Simulation summary

crystal	system	method	remark	stable charge across the gap of GaN [e]
S-for-N substitution at a threefold N bonded to three Ga, close to the HfO2-on-GaN(0001) interface	distance from interface 2 1.2 Å, within GaN, (000-1) N-face in contact with HfO2	HSE06	one site in one model; shallow levels aren't counted	0.00
interstitial H in the near-interface region of the Si3N4/GaN(1-100) system	1.3 Å inside a-Si3N4 from interface 2, coordinated by 1 N (q = +1) or 1 Si (q = -1)	TASK	one site in one model; shallow levels aren't counted; its depth differs with its charge	1